GaMo4Te8 (F-43m) was studied in r²SCAN+rVV10, where its calculated E_g^dir equals 0.27 eV and its calculated band gap including spin-orbit coupling equals 0.20 eV.
Within r²SCAN shifted to the HSE06 gap, silicon clathrate IV is found to have a calculated blueshift of the absorption onset from the bandgap of 0.71 eV, a lowest photon energy with direct absorption coefficient α_dir ≥ 10 μm⁻¹ of 3.02 eV, an α_dir(589 nm) of 0.052 per μm and a limiting efficiency of a 0.5-micrometre-thick solar cell based on the direct absorption spectrum of 10.7 %.